Calculated properties

Crystal & Space group & Method & Result \\
\hline
Sm$_2$MnTiO$_6$ & P2$_1$/c, no. 14 & r2SCAN+U & Sm-projected ⟨ω$_{ph}$⟩ 132 cm^-1; Mn-projected ⟨ω$_{ph}$⟩ 208 cm^-1; Ti-projected ⟨ω$_{ph}$⟩ 317 cm^-1; O-projected ⟨ω$_{ph}$⟩ 402 cm^-1 \\
NiScF6 & R-3 & r2SCAN+U & Ni-projected ⟨ω$_{ph}$⟩ 293 cm^-1; Sc-projected ⟨ω$_{ph}$⟩ 291 cm^-1; F-projected ⟨ω$_{ph}$⟩ 291 cm^-1 \\
Zr$_5$Pb$_3$Se & P6$_3$/mcm, no. 193 & r2SCAN & Zr-projected ⟨ω$_{ph}$⟩ 150 cm^-1; Pb-projected ⟨ω$_{ph}$⟩ 99 cm^-1; Se-projected ⟨ω$_{ph}$⟩ 165 cm^-1 \\
GeO (germanium monoxide) & Pca2$_1$, no. 29 & r2SCAN+rVV10 & Ge-projected ⟨ω$_{ph}$⟩ 187 cm^-1; O-projected ⟨ω$_{ph}$⟩ 412 cm^-1 \\
ordered MoSe$_{0.5}$S$_{1.5}$ & P-6m2, no. 187 & r2SCAN+rVV10 & Mo-projected ⟨ω$_{ph}$⟩ 243 cm^-1; Se-projected ⟨ω$_{ph}$⟩ 198 cm^-1; S-projected ⟨ω$_{ph}$⟩ 316 cm^-1 \\
KZn2(BO3)Br2 & R32 & r2SCAN & K-projected ⟨ω$_{ph}$⟩ 103 cm^-1; Zn-projected ⟨ω$_{ph}$⟩ 185 cm^-1; B-projected ⟨ω$_{ph}$⟩ 904 cm^-1; O-projected ⟨ω$_{ph}$⟩ 511 cm^-1; Br-projected ⟨ω$_{ph}$⟩ 86 cm^-1 \\
RePCl9 & P-1 & r2SCAN+rVV10 & Re-projected ⟨ω$_{ph}$⟩ 136 cm^-1; P-projected ⟨ω$_{ph}$⟩ 463 cm^-1; Cl-projected ⟨ω$_{ph}$⟩ 196 cm^-1 \\
RbPd2O3 & R-3m & r2SCAN & Rb-projected ⟨ω$_{ph}$⟩ 91 cm^-1; Pd-projected ⟨ω$_{ph}$⟩ 210 cm^-1; O-projected ⟨ω$_{ph}$⟩ 459 cm^-1 \\
LaPS & Pnma, no. 62 & r2SCAN & La-projected ⟨ω$_{ph}$⟩ 117 cm^-1; P-projected ⟨ω$_{ph}$⟩ 261 cm^-1; S-projected ⟨ω$_{ph}$⟩ 224 cm^-1 \\
Ca2CoO6Re & #14 & r2SCAN+U & Ca-projected ⟨ω$_{ph}$⟩ 207 cm^-1; Co-projected ⟨ω$_{ph}$⟩ 200 cm^-1; Re-projected ⟨ω$_{ph}$⟩ 195 cm^-1; O-projected ⟨ω$_{ph}$⟩ 415 cm^-1 \\
CaO$_2$ (calcium peroxide) & Immm, no. 71 & r2SCAN & Ca-projected ⟨ω$_{ph}$⟩ 228 cm^-1; O-projected ⟨ω$_{ph}$⟩ 379 cm^-1 \\
EuMnSbF & P4/nmm & r2SCAN & Eu-projected ⟨ω$_{ph}$⟩ 87 cm^-1; Mn-projected ⟨ω$_{ph}$⟩ 161 cm^-1; Sb-projected ⟨ω$_{ph}$⟩ 116 cm^-1; F-projected ⟨ω$_{ph}$⟩ 226 cm^-1 \\
Pr$_4$NS$_3$Cl$_3$ & P6$_3$mc, no. 186 & r2SCAN & Pr-projected ⟨ω$_{ph}$⟩ 113 cm^-1; N-projected ⟨ω$_{ph}$⟩ 478 cm^-1; S-projected ⟨ω$_{ph}$⟩ 214 cm^-1; Cl-projected ⟨ω$_{ph}$⟩ 153 cm^-1 \\
CaAl$_2$Si$_2$O$_8$ (CAS2) & P-3c1, no. 165 & r2SCAN & Ca-projected ⟨ω$_{ph}$⟩ 195 cm^-1; Al-projected ⟨ω$_{ph}$⟩ 489 cm^-1; Si-projected ⟨ω$_{ph}$⟩ 602 cm^-1; O-projected ⟨ω$_{ph}$⟩ 517 cm^-1 \\
Mg2TeS & I-42d & r2SCAN+rVV10 & Mg-projected ⟨ω$_{ph}$⟩ 242 cm^-1; Te-projected ⟨ω$_{ph}$⟩ 97 cm^-1; S-projected ⟨ω$_{ph}$⟩ 230 cm^-1 \\
BaGa$_2$Te$_4$ & P4/nbm, no. 125 & r2SCAN+rVV10 & Ba-projected ⟨ω$_{ph}$⟩ 76 cm^-1; Ga-projected ⟨ω$_{ph}$⟩ 160 cm^-1; Te-projected ⟨ω$_{ph}$⟩ 99 cm^-1 \\
SrGa3(BO3)4 & R32 & r2SCAN & Sr-projected ⟨ω$_{ph}$⟩ 144 cm^-1; Ga-projected ⟨ω$_{ph}$⟩ 203 cm^-1; B-projected ⟨ω$_{ph}$⟩ 851 cm^-1; O-projected ⟨ω$_{ph}$⟩ 499 cm^-1 \\
KBa$_4$Bi$_3$O & I4/mcm, no. 140 & r2SCAN+rVV10 & K-projected ⟨ω$_{ph}$⟩ 107 cm^-1; Ba-projected ⟨ω$_{ph}$⟩ 83 cm^-1; Bi-projected ⟨ω$_{ph}$⟩ 64 cm^-1; O-projected ⟨ω$_{ph}$⟩ 273 cm^-1 \\
SrPtIrO6 & P312 & r2SCAN & Sr-projected ⟨ω$_{ph}$⟩ 125 cm^-1; Pt-projected ⟨ω$_{ph}$⟩ 192 cm^-1; Ir-projected ⟨ω$_{ph}$⟩ 199 cm^-1; O-projected ⟨ω$_{ph}$⟩ 461 cm^-1 \\
TlAs$_2$O$_6$ & P-31m, no. 162 & r2SCAN & Tl-projected ⟨ω$_{ph}$⟩ 75 cm^-1; As-projected ⟨ω$_{ph}$⟩ 310 cm^-1; O-projected ⟨ω$_{ph}$⟩ 501 cm^-1 \\
CuVF$_6$ & P-1, no. 2 & r2SCAN & Cu-projected ⟨ω$_{ph}$⟩ 204 cm^-1; V-projected ⟨ω$_{ph}$⟩ 358 cm^-1; F-projected ⟨ω$_{ph}$⟩ 309 cm^-1 \\
Sr10FeRu4O20 & I4/m & r2SCAN+U & average phonon wavenumber 285 cm^-1; equivalent Debye temperature for the first phonon frequency moment 546 K; width of the widest forbidden frequency range between phonon bands 21 cm^-1; zero-point energy correction 53.0 meV atom⁻¹; specific heat at constant volume at 298 K 0.440 kJ/(kg K) \\
half-Heusler TiNiGe & - & r2SCAN & Ti-projected ⟨ω$_{ph}$⟩ 250 cm^-1; Ni-projected ⟨ω$_{ph}$⟩ 227 cm^-1; Ge-projected ⟨ω$_{ph}$⟩ 196 cm^-1 \\
Ba$_2$Fe(BO$_3$)$_2$ & P-1, no. 2 & r2SCAN+U & Ba-projected ⟨ω$_{ph}$⟩ 107 cm^-1; Fe-projected ⟨ω$_{ph}$⟩ 189 cm^-1; B-projected ⟨ω$_{ph}$⟩ 881 cm^-1; O-projected ⟨ω$_{ph}$⟩ 447 cm^-1 \\